Calculated properties

formula & system & functional & remark & result \\
\hline
α-cristobalite SiO$_2$(101) terminated by 4.9 non-geminal single silanol groups per nm² & reaction O-Si(OEt)3* + H2O + H2O → O-Si(OH)(OEt)2* + EtOH + H2O (co-reactant's ligand exchange; following O-H* + Si(OEt)4 → O-Si(OEt)3* + EtOH; the grafted Si is bonded to one O of the surface), 1.63 nm² cell & r2SCAN+rVV10 & this method missed its lab check on barriers; a lower path may exist & activation energy from the adsorbed state 1.42 eV; energy of the transition state above the separated reactants 0.17 eV; energy barrier of the reverse surface reaction, from adsorbed products 0.65 eV; overall reaction barrier, maximum energy rise from any state to a subsequent state, including product desorption 1.46 eV \\
β-Si$_3$N$_4$(0001) bearing 6.0 NH$_2$ groups and 6.0 NH groups per nm² & reaction N-SiH(NMe2)2* + NH2 → N-SiH(NH2)(NMe2)* + NMe2 (ligand's substitution by a radical; following N-H* + SiH(NMe2)3 → N-SiH(NMe2)2* + HNMe2; the grafted Si is bonded to one NH of the surface), 1.50 nm² cell & RPBE//r2SCAN+rVV10 & not checked against measurements; a barrierless path may exist; an electron probably moves on adsorption; the surface has already gained unpaired spins & activation energy from the adsorbed state 0.45 eV \\